First-principles data

BaCu₂GeSe₄ in P3₁21, lanthanum replacing barium (La_Ba); r2SCAN+rVV10 with HSE06 band edges; transition level above valence band (+1/0) 1.66 eV; transition level below conduction band (+1/0) 0.01 eV
paracelsian-type SrGa₂Si₂O₈, fluorine replacing oxygen (F_O), on the 4e position, fractional coordinates 0.27, 0.64, 0.01; r2SCAN with HSE06 band edges; emission width at 300 K (hole capture at charge -1) 0.96 eV
TmOI (thulium oxide iodide) in P4/nmm, missing iodine atom (v_I); r2SCAN+rVV10 with HSE06 band edges; emission width at 300 K (hole capture at charge 0) 0.48 eV
Ga₅P₃Se₃ in Pmm2, phosphorus-on-gallium antisite defect (P_Ga), site at 0 0 0, multiplicity 1, Wyckoff letter a; r2SCAN with HSE06 band edges (remark: further charges may be stable); transition level above valence band (0/-1) 1.15 eV; transition level below conduction band (0/-1) 0.44 eV; transition level above valence band (-1/-2) 1.58 eV; transition level below conduction band (-1/-2) 0.01 eV